Computed values

Sr-Au-In compound SrAu$_2$In$_2$ [P4/nmm] by r2SCAN+SOC → formation energy -0.63 eV per atom
Cd1 Li2 S2 Se2 Si1 [Cc] by r²SCAN → formation energy -1.05 eV per atom
In$_2$AlSe$_4$ (indium aluminum selenide) [P$\bar{4}$2c] by HSE06 (remark: doubtful: it includes the strain energy of another functional's geometry) → formation energy -0.64 eV per atom
Y-Cu-Al compound Y$_2$Cu$_3$Al [R$\bar{3}$m] by optPBE-vdW → formation energy -0.32 eV per atom
Na2LiMoO3F3 [R3] by LDA (remark: doubtful: it includes the strain energy of another functional's geometry) → formation energy -2.69 eV per atom
RuPd$_3$Ir$_2$Si$_3$ (ruthenium palladium iridium silicide) [Cm] by PET-OMat-S (machine-learned potential) → formation energy -0.51 eV per atom
MgFe2O3 [Immm] by PBEsol → formation energy -1.54 eV per atom
Co-Pt-Mn compound Co$_2$PtMn [Pmmm] by HSE06 (remark: not the ground state; doubtful: it includes the strain energy of another functional's geometry) → formation energy 0.02 eV per atom
Fe-Ga-Tl compound Fe$_6$GaTl [P4/mmm] by LAK (remark: doubtful: it includes the strain energy of another functional's geometry) → formation energy 0.27 eV per atom
Au-Cu-Sn compound AuCu$_5$Sn$_6$ [C2/m] by optB88-vdW (remark: doubtful: it includes the strain energy of another functional's geometry) → formation energy 0.08 eV per atom
Re$_3$Si (rhenium silicide) [Pm$\bar{3}$n] by OFR2 → formation energy 0.25 eV per atom [observed: Re3Si (phase not stated): formation enthalpy = -51.7 kJ/mol (298 K)]
As1 Ga1 N1 Sb1 [Pmm2] by MACE-MPA-0 (machine-learned potential) (remark: doubtful: it relaxed to a cell whose proportions differ from the given one's by over 8%) → formation energy 0.15 eV per atom
Nb2PtAl3 [P63/mmc] by LDA (remark: doubtful: it includes the strain energy of another functional's geometry) → formation energy -0.70 eV per atom
Co-Pt-Ni compound Co$_2$Pt$_2$Ni$_3$ [Cm] by HSE06 → formation energy -0.33 eV per atom
Al1 Ca3 F1 O4 [I4/mcm] by r²SCAN → formation energy -3.44 eV per atom
davemaoite (CaSiO$_3$) [Pm$\bar{3}$m] by r2SCAN+D3(BJ)-ATM → formation energy -3.15 eV per atom [observed: CaSiO3 (wollastonite, P-1): formation enthalpy = -1567.3 kJ/mol (298 K)]
ordered W$_{0.75}$Mo$_{0.25}$O$_3$ [Pmmm] by r2SCAN+rVV10 (remark: doubtful: it includes the strain energy of another functional's geometry) → formation energy -2.19 eV per atom
C1 O1 S1 [R3m] by r²SCAN (remark: doubtful: it includes the strain energy of another functional's geometry) → formation energy -0.57 eV per atom
Ca$_2$RuPtO$_6$ (calcium ruthenium platinum oxide) [C2/m] by r²SCAN → formation energy -1.96 eV per atom
ordered Ti$_{0.8}$Zr$_{0.2}$Se$_2$ [P$\bar{3}$m1] by optPBE-vdW → formation energy -1.19 eV per atom
MgCu2SnS4 [I-42m] by r²SCAN → formation energy -0.74 eV per atom
Hf-Pt compound Hf$_3$Pt [Pm$\bar{3}$n] by RPA@PBEsol (remark: doubtful: it includes the strain energy of another functional's geometry) → formation energy -0.51 eV per atom
Ca-Ag-Ga compound CaAgGa$_3$ [I4mm] by r²SCAN → formation energy -0.38 eV per atom
PtCo2Ge2 [P4/mbm] by PBEsol → formation energy -0.23 eV per atom